Computed values

1. aqueous cleavage of the Si-N bond of Si(NHSiH3)2(OH)-NHSiH3 (a cluster model of silicon nitride) by NH2OH (by its O), 1 M etchant, 3 more waters treated explicitly, associative channel: r2SCAN-D4/SMD//B3LYP-D4 (remark: this method missed its lab check) Gibbs energy of the third transition state relative to the separated reactants (Si-N breaks, 25 °C) 37.7 kJ/mol, Gibbs energy of the product complex relative to the separated reactants (25 °C) -4.7 kJ/mol
2. low-density a-InGaZnO4 (ρ = 5.24 g/cm³), O atom (neighbours Zn at 1.88 Å (which has 4 O), Zn at 2.01 Å (4 O), Zn at 2.09 Å (4 O), In at 2.20 Å (5 O)), defect-free, melt-quenched sample 3, broadened by 1 eV, energy scale aligned to the experimental peak of ZnO: LAK with a full core hole on r2SCAN geometries (remark: not checked against measurements; a learned potential made the glass) peak cross-section of the O K-edge absorption (1st of 3 peaks) 1.03 Mb, peak cross-section of the O K-edge absorption (2nd of 3 peaks) 0.51 Mb, peak cross-section of the O K-edge absorption (3rd of 3 peaks) 0.38 Mb
3. RbIn4 in I4/mmm, r2SCAN structure: r2SCAN + spin-orbit coupling product ρλ of resistivity and mean free path (constant mean free path, along a) 17.8 ×10⁻¹⁶ Ω m², product ρλ of resistivity and mean free path (constant mean free path, along c) 58.0 ×10⁻¹⁶ Ω m², product ρλ of resistivity and mean free path (constant mean free path, from the conductivity's mean over directions) 23.2 ×10⁻¹⁶ Ω m²
4. Ag_3 on clean AlN(10-10), energetically preferred 3D or upright adsorption geometry: r2SCAN+rVV10 (remark: the heaped form may be barely stable, or a saddle) shortest Ag-Ag distance within the cluster 2.62 Å, shortest distance to a surface N atom 2.33 Å, net Bader charge on the cluster -0.18 e, net Hirshfeld spin moment on the cluster 0.6 μB, adhesion energy against the free cluster frozen in this shape (positive if bound) 3.06 eV
5. O vacancy with extra SH, near the a-HfO2/a-In2O3 interface, at a depth of 0.6 Å in amorphous In2O3 from interface 1: HSE (remark: one site in one model; the glass itself may hold the carrier; the passivant doesn't stay bonded at the defect; includes a wider rearrangement of the stack; this method missed its lab check) transition level above valence band of amorphous In2O3 (+3/+1) 1.85 eV
6. fluorinated wurtzite ZnO(10-10) with 11.9 F/nm², reaction Zn* + 2 F* + H2(g) → Zn vacancy + ZnHF(g) + HF(g) at a top Zn atom (originally bonded to 4 F and 1 O), 1.34 nm^2 surface supercell: rev-vdW-DF2//r2SCAN+rVV10 (remark: r2SCAN+rVV10 missed its lab check on which materials etch; the surface is metastable, as it has a lower form) overall reaction energy per atom removed 2.43 eV
7. TiN (titanium nitride) in Fm-3m, No. 225, fluorine interstitial defect, energetically preferred site, F with 4 Ti and 4 N neighbors: r²SCAN shortest F-Ti distance 1.98 Å, shortest F-N distance 2.12 Å, distance of F from the nearest ideal N site 1.84 Å
8. aqueous cleavage of the Si-Si bond of Si(AsH2)(SiH3)(OH)-SiH3 (a cluster model of silicon with arsenic) by OH⁻, 1 M etchant, 3 more waters treated explicitly, associative channel: PBE0-D3(BJ)/SMD//B3LYP-D4 (remark: this method missed its lab check) Gibbs energy of the reactant complex relative to the separated reactants (25 °C) -15.7 kJ/mol, Gibbs energy of the first transition state relative to the separated reactants (Si-O forms, 25 °C) 45.6 kJ/mol, Gibbs energy of the first intermediate relative to the separated reactants (adduct, 25 °C) 8.3 kJ/mol, Gibbs energy of the second transition state relative to the separated reactants (Si-Si breaks, 25 °C) 32.8 kJ/mol, Gibbs energy of the second intermediate relative to the separated reactants (with the bond broken and a new group on the center, 25 °C) 6.4 kJ/mol, Gibbs energy of the third transition state relative to the separated reactants (H transfer, 25 °C) 2.6 kJ/mol
9. antipolar orthorhombic (Pbca) Hf0.5Zr0.5O2 with Lu on 6.25% of the cation sites and compensating vacancies on 1.56% of the O sites, stress-free, one quasi-random Hf15Zr15Lu2O63 cell: LDA (remark: not checked against measurements) energy relative to the polar Pca21 phase -12.6 meV per formula unit
10. gas-phase dissociative ionization e⁻ + GaMe2(OAc) → GaMe(OAc)⁺ + CH3 + 2 e⁻: B2GP-PLYP-D3(BJ)//ωB97X-D3(BJ) (remark: not checked against measurements) thermochemical threshold energy at 0 K 9.60 eV
11. α-GeTe in R3m, Cr on Ge's site: r2SCAN+rVV10 with HSE06 band edges (remark: spin-orbit coupling matters here, and is left out; less sure for a partly filled d or f shell; a charge may not be stable; this method missed its lab check) transition level above valence band (+1/0) 0.11 eV, transition level below conduction band (+1/0) 0.61 eV
12. gas-phase dissociative ionization e⁻ + MoCpMe → MoCp⁺ + CH3 + 2 e⁻: PBE0-D3(BJ)//ωB97X-D3(BJ) (remark: not checked against measurements) thermochemical threshold energy at 0 K 8.77 eV
13. gas-phase ion-pair formation e⁻ + TiCl(NMe2)2 → Ti(NMe2)2⁺ + Cl⁻ + e⁻: PBE0-D3(BJ)//ωB97X-D3(BJ) (remark: not checked against measurements) thermochemical threshold energy at 0 K 7.27 eV
14. amorphous ZrO2 network, one H2 molecule, closest guest–host pair H···O at 1.90 Å, in one cell's bottleneck, bounded by a ring of 4 Zr plus 4 O and centred 0.64 Å from the nearest atom of the glass without the guest: r2SCAN+rVV10 (remark: a learned potential made the glass; bonds of the glass change; for the intact gas, which may also react with the glass) length of the hop over the barrier 3.1 Å, largest net move of an atom of the glass in the hop over the barrier 1.5 Å, barrier of that single hop from its shallower side (at coarser settings) 0.10 eV, barrier of that single hop from its deeper side (at coarser settings) 1.42 eV
15. amorphous WO3 slab with a surface OH density of 4.1 per nm², modeling the native oxide on tungsten, trichloro(cyclopentadienyl)hafnium adsorbed, simulation cell cross-section 1.46 nm²: r2SCAN+rVV10 (remark: one patch of a glass that a learned potential made) change in the cell's dipole moment on adsorption (positive if its positive end points outward) 0.48 e Å, zero-point correction to the adsorption energy 0.02 eV, harmonic entropy of adsorption (250 °C, 1 bar) -198 J/(mol K)
16. the gas-phase dissociative electron attachment e⁻ + ZrOF → ZrO⁻ + F: ωB97M-V//ωB97X-D3(BJ) (remark: not checked against measurements) thermochemical threshold energy at 0 K 5.16 eV